Calculated properties

Ir2PdGa3 [P4/mmm], (110) surface, 8.2 Å film by v2-sregTM => calculated E_gap 0.0 eV
hexagonal Sn3Au2(0001) surface [P6_3/mmc], thickness t = 13.1 Å by DFT-HSE06 => calculated E_gap 0.0 eV
monoclinic Au3InSbBi(010) surface [P2_1/m], thickness t = 4.1 Å by DFT-HSE06 => calculated E_gap 0.0 eV
cubic SnZnCa [F-43m] by sX-LDA => calculated E_gap 0.0 eV
HfZrSn2S8, (100) film, about 12 Å thick, with Se for the outermost S by DFT-PBEsol => calculated E_gap 0.2 eV
HfAgZn, (10-10) film, about 13 Å thick (on the ordered crystal's own axes), with Cd for the outermost Ag by DFT-HSE06 => calculated E_gap 0.0 eV
orthorhombic CuCaO2 [Cmmm] by DFT-HSE06 => calculated E_gap 0.0 eV; vs lab value: CuCaO2 (P4/mmm): band gap = 1.5 eV
monoclinic Zn2SrRb2Se4 [C2/m] by revTPSS => calculated E_gap 1.9 eV
SrGeF, (11-20) film, about 8 Å thick (on the ordered crystal's own axes), with Sn for the outermost Ge by HSEsol => calculated E_gap 0.6 eV
tetragonal Ni2TbB2C(100) surface [I4/mmm], thickness t = 3.5 Å by DFT-PBEsol => calculated E_gap 0.0 eV
Ag2LaCa2Ge2, thin film exposing the (11-20) face, ~11 Å thick, indexed on the ordered crystal's axes, outermost Ag replaced by Li by DFT-HSE06 => calculated E_gap 0.0 eV
B1 cerium antimonide by HISS => calculated E_gap 0.0 eV; vs lab value: band gap = 0 eV (a metal, no gap)
tetragonal La4Ba(101) surface [I4/mmm], thickness t = 11.0 Å by r2SCAN+SOC => calculated E_gap 0.0 eV
tetragonal AgAu3(100) surface [I4/mmm], thickness t = 4.1 Å by HISS => calculated E_gap 0.0 eV
Al3Dy, thin film exposing the (111) face, ≈7 Å thick, Dy → La substitution at the outermost Dy sites by DFT-PBEsol => calculated E_gap 0.0 eV
B2 ScAg [Pm-3m], (110) surface, 9.6 Å film by DFT (LDA) => calculated E_gap 0.0 eV
orthorhombic NiRu3Zr2Si2Ge [Amm2] by DFT-HSE06 => calculated E_gap 0.0 eV
tetragonal La4SrSe5(110) surface [I4/mmm], thickness t = 9.1 Å by DFT-HSE06 => calculated E_gap 0.0 eV
monoclinic barium metatantalate(110) surface [C2/m], thickness t = 14.3 Å by SG4 => calculated E_gap 4.2 eV; vs lab value: bulk BaTa2O6 (orthorhombic): band gap = 4.1 eV
D024 Pt3Zr(0001) surface [P6_3/mmc], thickness t = 11.5 Å by DFT-r2SCAN => calculated E_gap 0.0 eV
Ba6Mg2In [Fmmm], (100) surface, 6.1 Å film by SG4 => calculated E_gap 0.0 eV
tetragonal Cu2PtMn(100) surface [I4/mmm], thickness t = 7.4 Å by DFT-PBEsol => calculated E_gap 0.0 eV
monoclinic SrBaAs4F16 [C2/m] by HSE06+D3(BJ) => calculated E_gap 6.4 eV
hexagonal LiC12 [P6/mmm], isolated sheet, 3L by rev-vdW-DF2 => calculated E_gap 0.0 eV; vs lab value: bulk LiC12 (P6/mmm): band gap = 0 eV (a metal, no gap)
tetragonal HfLa4As5(110) surface [I4], thickness t = 13.3 Å by r2SCAN+SOC => calculated E_gap 0.0 eV
orthorhombic SnZrTe10 [Amm2] by sX-LDA => calculated E_gap 0.0 eV
rhombohedral HgCd4STe4(11-20) surface [R3m], thickness t = 4.5 Å by HISS => calculated E_gap 2.9 eV
hexagonal In2PdIrMg4(11-20) surface [P-6m2], thickness t = 4.6 Å by DFT-HSE06 => calculated E_gap 0.0 eV
SrB2C2 [P4/mbm], (100) surface, 13.5 Å film by HSEsol+SOC => calculated E_gap 0.4 eV
tetragonal SnZn2GeAs4(100) surface [I-4], thickness t = 14.4 Å by r2SCAN+D3(BJ) => calculated E_gap 0.6 eV
BiIn3S6 [P21/m], (010) surface, 3.9 Å film by DFT-r2SCAN => calculated E_gap 2.3 eV
tetragonal NiPdPt3Fe5 [P4mm] by DFT-r2SCAN => calculated E_gap 0.0 eV